DFT results

Task: estimate the transition-state theory on rev-vdW-DF2//r2SCAN+rVV10 result for the reaction Ru(tmm)(CO)3 → C7H5O3Ru* + H* (by C-H scission, and then H2O leaves to the gas; Ru(tmm)(CO)3 = tricarbonyl(trimethylenemethane)ruthenium) at a full inhibitor layer of (dimethylamino)trimethylsilane (bound by SiMe3(NMe2) + H* → SiC3H9* + C2H7N; 2.8 per nm²), less one molecule per cell, on (0001) surface of wurtzite CoO bearing 5.7 bridging OH groups per square nanometre, representing cobalt native oxide (lateral cell area 1.40 nm², under 10 Pa of gas) (remark: not checked against measurements; this method nearly closes the oxide's gap; with estimated vibrations).
Answer: Arrhenius activation energy for reaction from the adsorbed state (250 °C) 1.06 eV, log10 of the rate constant from the adsorbed state in s⁻¹ at 250 °C 2.1, common logarithm of the rate coefficient for the reverse process (per second) at 250 °C 8.1, E_a,des of the gaseous product at 250 °C (Arrhenius) 0.58 eV, log10 k in s⁻¹ for the product desorption step at 250 °C 11.1 and log10 of the probability of reaction per gas-surface collision at 250 °C -10.4

Q: What does transition-state theory on r2SCAN+rVV10 give for the reaction WCl5 → WCl4* + Cl* at a full inhibitor layer of aniline (bound by aniline → C6H6N* + ½ H2; 4.5 per nm²) on clean TiN(100) surface (lateral cell area 1.78 nm², under 10 Pa of gas) (remark: not checked against measurements; from a constrained structure, not a true saddle; its electronic state is in doubt; the adsorbed precursor is ionized, so this holds only at about one per cell; the top may be a constrained point on the way into the layer; with estimated vibrations)?
A: The Arrhenius activation energy for reaction from the adsorbed state (400 °C) is 1.57 eV and the log10 of the site-normalised forward rate (s⁻¹) at 400 °C, reverse step neglected is -7.5.

Task: estimate the transition-state theory on ωB97M-V//r2SCAN+rVV10 result for the reaction F* + MoOCl4 → Cl* + MoOFCl3 on a-SiO2 (F coverage: 4.1 nm⁻²) (lateral cell area 1.45 nm², under 10 Pa of gas) (remark: r2SCAN+rVV10 missed its lab check on sticking probabilities; a higher saddle may lie on the way; one patch of a glass that a learned potential made; the slab has a lower form).
Answer: Arrhenius activation energy for reaction from the adsorbed state (250 °C) 1.32 eV, log10 of the rate constant from the adsorbed state in s⁻¹ at 250 °C -0.7, common logarithm of the rate coefficient for the reverse process (per second) at 250 °C 6.2 and log10 of the probability of reaction per gas-surface collision at 250 °C -11.3

Task: estimate the transition-state theory on ωB97M-V//r2SCAN+rVV10 result for the reaction Mo(CO)6 → Mo(CO)5* + CO on Si(110) slab with one H adsorbed on each Si atom of the top layer (lateral cell area 1.25 nm², under 10 Pa of gas) (remark: r2SCAN+rVV10 missed its lab check on sticking probabilities).
Answer: Arrhenius activation energy for reaction from the adsorbed state (250 °C) 1.38 eV, log10 of the rate constant from the adsorbed state in s⁻¹ at 250 °C -0.2, common logarithm of the rate coefficient for the reverse process (per second) at 250 °C 4.0 and log10 of the probability of reaction per gas-surface collision at 250 °C -13.9

Task: estimate the transition-state theory on r2SCAN+rVV10 result for the reaction Ru(tmm)(CO)3 → Ru(tmm)(CO)2* + CO (Ru(tmm)(CO)3 = tricarbonyl(trimethylenemethane)ruthenium) at a full inhibitor layer of (dimethylamino)trimethylsilane (bound by SiMe3(NMe2) + H* → SiC3H9* + C2H7N; 2.3 per nm²), less one molecule per cell, on hydroxylated rutile SnO2(110) surface, terminal OH density 4.7 nm⁻² and bridging OH density 4.7 nm⁻² (lateral cell area 1.29 nm², under 10 Pa of gas) (remark: not checked against measurements; an unconfirmed saddle; sensitive to the slab's thickness; with estimated vibrations).
Answer: Arrhenius activation energy for reaction from the adsorbed state (250 °C) 1.75 eV, log₁₀ of the Arrhenius prefactor for the surface reaction starting from the adsorbed state, in s⁻¹, at 250 °C 13.9, log10 of the rate constant from the adsorbed state in s⁻¹ at 250 °C -2.9, common logarithm of the rate coefficient for the reverse process (per second) at 250 °C 10.3 and log10 of the probability of reaction per gas-surface collision at 250 °C -14.7

Task: estimate the transition-state theory on r2SCAN+rVV10 result for the reaction HfCp2Me2 → C12H15Hf* + H* (by C-H scission; HfCp2Me2 = bis(cyclopentadienyl)dimethylhafnium) at a full inhibitor layer of bis(dimethylamino)dimethylsilane (bound by SiMe2(NMe2)2 → SiC6H17N2* + ½ H2; 1.9 per nm²), less one molecule per cell, on bare Ru(0001) slab (lateral cell area 1.57 nm², under 10 Pa of gas) (remark: not checked against measurements; with estimated vibrations).
Answer: Arrhenius activation energy for reaction from the adsorbed state (250 °C) 0.49 eV, log₁₀ of the Arrhenius prefactor for the surface reaction starting from the adsorbed state, in s⁻¹, at 250 °C 13.1, log10 of the rate constant from the adsorbed state in s⁻¹ at 250 °C 8.4, common logarithm of the rate coefficient for the reverse process (per second) at 250 °C 4.1 and log10 of the probability of reaction per gas-surface collision at 250 °C 0.0

Q: What does transition-state theory on optB88-vdW//r2SCAN+rVV10 give for the reaction Mo(MeCp)(CO)2(NO) → O* + C8H7MoNO2* (Mo(MeCp)(CO)2(NO) = dicarbonyl(methylcyclopentadienyl)(nitrosyl)molybdenum) at a full inhibitor layer of butanethiol (bound by BuSH → C4H9S* + ½ H2; 6.1 per nm²) on bare W(110) slab (lateral cell area 1.48 nm², under 10 Pa of gas) (remark: not checked against measurements; a structure isn't fully relaxed; from a constrained structure, not a true saddle; the inhibitors move aside, over an unknown barrier; with estimated vibrations)?
A: The Arrhenius activation energy for reaction from the adsorbed state (250 °C) is 5.00 eV, the log10 of the rate constant from the adsorbed state in s⁻¹ at 250 °C is -39.3 and the log10 of the probability of reaction per gas-surface collision at 250 °C is -52.7.

Q: What does transition-state theory on optB88-vdW//r2SCAN+rVV10 give for the reaction Ru(acac)2* + H2 → RuH(acac)* + Hacac on AlN(0001), with NH2 on three in four of the top Al atoms and NH3 on the rest, carrying the product of N-H* + Ru(acac)3 → N-Ru(acac)2* + Hacac (1.00 nm² cell, gas at 10 Pa) (remark: not checked against measurements; a lower path may exist; the polar slab has an unscreened field; the precursor's own reaction is doubtful)?
A: The Arrhenius activation energy for reaction from the adsorbed state (250 °C) is 1.02 eV, the log10 of the rate constant from the adsorbed state in s⁻¹ at 250 °C is 0.5 and the log10 of the probability of reaction per gas-surface collision at 250 °C is -12.5.

Task: estimate the transition-state theory on r2SCAN+rVV10 result for the reaction Ru(dmbd)(CO)3 → Ru(dmbd)(CO)2* + CO (Ru(dmbd)(CO)3 = tricarbonyl(2,3-dimethylbutadiene)ruthenium) on amorphous Si2N2O with 1.7 NH2, 3.4 OH and 3.4 NH per nm² (1.18 nm² cell, gas at 10 Pa) (remark: this method missed its lab check on sticking probabilities; its edge-sharing tetrahedra may be unusually reactive; one patch of a glass that a learned potential made; the slab has a lower form).
Answer: Arrhenius activation energy for reaction from the adsorbed state (250 °C) 1.66 eV, log₁₀ of the Arrhenius prefactor for the surface reaction starting from the adsorbed state, in s⁻¹, at 250 °C 13.2, log10 of the rate constant from the adsorbed state in s⁻¹ at 250 °C -2.8, common logarithm of the rate coefficient for the reverse process (per second) at 250 °C 10.2 and log10 of the probability of reaction per gas-surface collision at 250 °C -14.5

Task: estimate the transition-state theory on r2SCAN+rVV10 result for the reaction C2F3O2* + H2O → CF3COOH + OH* at a full inhibitor layer of CF3COOH (bound by CF3COOH + OH* → C2O2F3* + H2O; 4.2 per nm²) on OH-terminated amorphous HfO2 (6.7 OH nm⁻²) (lateral cell area 1.19 nm², under 10 Pa of gas) (remark: this method missed its lab check on layers' densities and losses; a higher saddle may lie on the way; one patch of a glass that a learned potential made).
Answer: Arrhenius activation energy for reaction from the adsorbed state (250 °C) 1.56 eV, log₁₀ of the Arrhenius prefactor for the surface reaction starting from the adsorbed state, in s⁻¹, at 250 °C 12.6, log10 of the rate constant from the adsorbed state in s⁻¹ at 250 °C -2.4, common logarithm of the rate coefficient for the reverse process (per second) at 250 °C 11.6 and log10 of the probability of reaction per gas-surface collision at 250 °C -9.4

Task: estimate the transition-state theory on rev-vdW-DF2//r2SCAN+rVV10 result for the reaction MoO2Cl2 → MoO2Cl* + Cl* at a full inhibitor layer of benzenethiol (bound by PhSH → C6H5S* + ½ H2; 2.0 per nm²) on bare Mo(110) slab (lateral cell area 1.54 nm², under 10 Pa of gas) (remark: not checked against measurements; the inhibitors move aside, over an unknown barrier; with estimated vibrations).
Answer: Arrhenius activation energy for reaction from the adsorbed state (400 °C) 0.44 eV, log10 of the rate constant from the adsorbed state in s⁻¹ at 400 °C 9.9, common logarithm of the rate coefficient for the reverse process (per second) at 400 °C 3.5 and log10 of the probability of reaction per gas-surface collision at 400 °C 0.0

Q: What does transition-state theory on r2SCAN+rVV10 give for the reaction [C2H3O2]* + HfCp2Me2 → Me* + [C2H3O2]Hf(C5H5)2Me* (HfCp2Me2 = bis(cyclopentadienyl)dimethylhafnium) at a full inhibitor layer of acetic acid (bound by AcOH → C2H3O2* + ½ H2; 6.7 per nm²) on bare Cu(111) slab (lateral cell area 1.48 nm², under 10 Pa of gas) (remark: not checked against measurements; with estimated vibrations)?
A: The Arrhenius activation energy for reaction from the adsorbed state (250 °C) is 1.82 eV, the log₁₀ of the Arrhenius prefactor for the surface reaction starting from the adsorbed state, in s⁻¹, at 250 °C is 12.0, the log10 of the rate constant from the adsorbed state in s⁻¹ at 250 °C is -5.5 and the log10 of the probability of reaction per gas-surface collision at 250 °C is -20.0.

Task: estimate the transition-state theory on HSE06-D3(BJ)//r2SCAN+rVV10 result for the reaction O-H* + Ru(EtCp)2 → O-Ru(EtCp)* + EtCpH (Ru(EtCp)2 = bis(ethylcyclopentadienyl)ruthenium) at a full inhibitor layer of butanethiol (bound by BuSH + OH* → C4H9S* + H2O; 5.5 per nm²), less one molecule per cell, on OH-terminated wurtzite ZnO(0001) with a bridging hydroxyl density of 5.6 nm⁻² (lateral cell area 1.44 nm², under 10 Pa of gas) (remark: not checked against measurements; from a constrained structure, not a true saddle; the polar slab has an unscreened field; with estimated vibrations).
Answer: Arrhenius activation energy for reaction from the adsorbed state (250 °C) 4.72 eV, log10 of the rate constant from the adsorbed state in s⁻¹ at 250 °C -32.6 and log10 of the probability of reaction per gas-surface collision at 250 °C -46.5

Q: What does transition-state theory on r2SCAN+rVV10 give for the reaction O-H* + MoF6 → O-MoF5* + HF on Si0.5Ge0.5(100):OH,H with OH on Si and H on Ge in each dimer, alternating sides along the row (lateral cell area 1.22 nm², under 10 Pa of gas) (remark: this method missed its lab check on sticking probabilities; an electron probably moves on adsorption; one random arrangement of the alloy)?
A: The Arrhenius activation energy for reaction from the adsorbed state (250 °C) is 0.48 eV, the log₁₀ of the Arrhenius prefactor for the surface reaction starting from the adsorbed state, in s⁻¹, at 250 °C is 11.1 and the log10 of the rate constant from the adsorbed state in s⁻¹ at 250 °C is 6.5.

Task: estimate the transition-state theory on HSE06-D3(BJ)//r2SCAN+rVV10 result for the reaction O-H* + Ru(EtCp)2 → O-Ru(EtCp)* + EtCpH (Ru(EtCp)2 = bis(ethylcyclopentadienyl)ruthenium) at a full inhibitor layer of 3-hexyne (bound by hexyne + H* → C6H11*; 2.7 per nm²), less one molecule per cell, on amorphous WO3 slab with a surface OH density of 4.1 per nm², modeling the native oxide on tungsten (lateral cell area 1.46 nm², under 10 Pa of gas) (remark: not checked against measurements; from a constrained structure, not a true saddle; one patch of a glass that a learned potential made; with estimated vibrations).
Answer: Arrhenius activation energy for reaction from the adsorbed state (250 °C) 2.12 eV, log10 of the rate constant from the adsorbed state in s⁻¹ at 250 °C -7.2 and log10 of the probability of reaction per gas-surface collision at 250 °C -18.3

Q: What does transition-state theory on optB88-vdW//r2SCAN+rVV10 give for the reaction O-H* + Ru(EtCp)(dmpd) → O-Ru(EtCp)* + Hdmpd (Ru(EtCp)(dmpd) = (2,4-dimethylpentadienyl)(ethylcyclopentadienyl)ruthenium) on amorphous MoO3 with 4.1 OH/nm² (model of the native oxide on Mo) (lateral cell area 1.46 nm², under 10 Pa of gas) (remark: r2SCAN+rVV10 missed its lab check on sticking probabilities; an electron probably moves on adsorption; an upper limit; from a constrained structure, not a true saddle; its electronic state is in doubt; one patch of a glass that a learned potential made; the adsorbed molecule is an ion; with estimated vibrations)?
A: The Arrhenius activation energy for reaction from the adsorbed state (250 °C) is 0.87 eV and the log10 of the rate constant from the adsorbed state in s⁻¹ at 250 °C is 3.5.